Simulation summary

Within r²SCAN, LaHfIn6 (space group P4/mmm) is found to have a width of hyperbolic range of 0.00 eV and a mean interband ε2 from 800 to 2500 nm of 44. Au6AlBi (space group P4/mmm) was studied in r²SCAN, where its width of hyperbolic range equals 0.00 eV and its mean interband ε2 from 800 to 2500 nm equals 61. rhombohedral YRh3Si7 (space group R-3c, #167) was studied in r²SCAN, where its width of hyperbolic range equals 0.00 eV and its mean interband ε2 from 800 to 2500 nm equals 16. Within r²SCAN, tetragonal BaCu6Sn2 (space group P4/mmm, #123) is found to have a width of hyperbolic range of 0.00 eV and a mean interband ε2 from 800 to 2500 nm of 35. Within r²SCAN, Ba2AgGa7 (space group P-4m2) is found to have a width of hyperbolic range of 0.00 eV and a mean interband ε2 from 800 to 2500 nm of 32. orthorhombic NiPd4Ag2 (space group Cmmm, #65) was studied in r²SCAN, where its width of hyperbolic range equals 0.00 eV and its mean interband ε2 from 800 to 2500 nm equals 38. Within r2SCAN+rVV10, triclinic Ag2Te2Se3 (space group P-1, #2) is found to have a width of hyperbolic range of 1.91 eV and a mean interband ε2 from 800 to 2500 nm of 33. Within r²SCAN, rhombohedral Ca3Ni6SiB2 (space group R-3m, #166) is found to have a width of hyperbolic range of 0.00 eV and a mean interband ε2 from 800 to 2500 nm of 40. Within r²SCAN, orthorhombic Y2AuZn3 (space group Fmmm, #69) is found to have a width of hyperbolic range of 0.00 eV and a mean interband ε2 from 800 to 2500 nm of 34. hexagonal LaPd6Sb4 (space group P-6m2, #187) was studied in r²SCAN, where its width of hyperbolic range equals 0.00 eV and its mean interband ε2 from 800 to 2500 nm equals 43. Sr2Pt3AlGe4 (space group P-4m2) was studied in r²SCAN, where its width of hyperbolic range equals 0.00 eV and its mean interband ε2 from 800 to 2500 nm equals 31. Within r²SCAN, Mg2PdGa (space group P63/mmc) is found to have a width of hyperbolic range of 0.50 eV and a mean interband ε2 from 800 to 2500 nm of 19.